Calculated properties

Mn₂RuAl₃ [P4/mmm, tetragonal]
functional: DFT (r2SCAN)
net magnetic moment μ: 1.02 Bohr magnetons per atom